Calculated properties

According to GFN1-xTB (tight binding), SiGe (Pm) (-3% uniaxial strain along [001], other dimensions held) has an energy relative to the unstrained cell of 9.241 meV/atom and a uniaxial stress, positive in tension of -4.352 GPa.

According to PBE, In2GaAlSe6 (R3) (+3% uniaxial strain along [0001], other dimensions held) has an energy relative to the unstrained cell of 6.231 meV/atom and a uniaxial stress, positive in tension of 2.759 GPa.

According to PET-OMat-S (machine-learned potential), TbCo2Ni3 (Cmmm) (-2% biaxial strain in the (100) plane) has an energy relative to the unstrained cell of 8.434 meV/atom and a mean in-plane stress, positive in tension of -5.090 GPa.

According to rigid-ion Morse (force field), cubic MgZn₃O₄ (P4̄3m) (uniaxially strained by -1.5% along [001]) has an energy relative to the unstrained cell of 0.314 meV/atom and a uniaxial stress, positive in tension of -0.548 GPa.

At the PBEsol level, defect chalcopyrite CdGa₂S₄ (I4̄) (uniaxially strained by +3% along [100]) shows an energy relative to the unstrained cell of 2.246 meV/atom and a uniaxial stress, positive in tension of 1.167 GPa.

According to PBEsol, cubic HgTe (F4̄3m) (+1.5% shear, axes [110] and [001]) has an energy relative to the unstrained cell of 0.463 meV/atom and a shear stress of 0.292 GPa.

At the PET-MAD-S 1.6 (machine-learned potential) level, rhombohedral Sn₃Ge₃N₈ (R3) ((0001)-plane biaxial strain: +1.6%, cell clamped out of plane) shows an energy relative to the unstrained cell of 7.098 meV/atom and a mean in-plane stress, positive in tension of 5.322 GPa.

According to PBEsol, HfTiO4 (I-4m2) (-1% uniaxial strain along [001]) has an energy relative to the unstrained cell of 0.575 meV/atom and a uniaxial stress, positive in tension of -1.292 GPa.

At the PET-OMat-S (machine-learned potential) level, monoclinic Ru₃RhCo₂Al₆ (Cm) (-2.4% (001) biaxial strain) shows an energy relative to the unstrained cell of 19.48 meV/atom and a mean in-plane stress, positive in tension of -10.60 GPa.

At the GFN1-xTB (tight binding) level, Ga2AlAs3 (P3m1) (-1.5% biaxial strain in the (0001) plane) shows an energy relative to the unstrained cell of 4.031 meV/atom and a mean in-plane stress, positive in tension of -1.941 GPa.

At the PBEsol level, monoclinic NiAuIn₂ (P2/m) ((100)-plane biaxial strain: +1.5%, cell clamped out of plane) (remark: doubtful) shows an energy relative to the unstrained cell of 5.401 meV/atom.

At the PET-OMAD-S (machine-learned potential) level, Nb5MoN6 (Amm2) (+2% uniaxial strain along [010], other dimensions held) shows an energy relative to the unstrained cell of 6.271 meV/atom and a uniaxial stress, positive in tension of 9.415 GPa.

At the Stillinger-Weber (force field) level, 8H-ZnS (P6₃mc) (uniaxially strained by +4.5% along [0001]) shows an energy relative to the unstrained cell of 8.056 meV/atom and a uniaxial stress, positive in tension of 3.152 GPa.

According to EAM (force field), cubic CoCuAl (F4̄3m) (+1% (111) biaxial strain) has an energy relative to the unstrained cell of 0.165 meV/atom and a mean in-plane stress, positive in tension of 0.142 GPa.

At the EAM (force field) level, tetragonal AgNi (P4/mmm) (uniaxially strained by +1.2% along [001]) shows an energy relative to the unstrained cell of 0.333 meV/atom and a uniaxial stress, positive in tension of 0.637 GPa.

According to PET-MAD-S 1.6 (machine-learned potential), TaMoC2 (P4/mmm) (+2% uniaxial strain along [110]) has an energy relative to the unstrained cell of 6.923 meV/atom and a uniaxial stress, positive in tension of 10.15 GPa.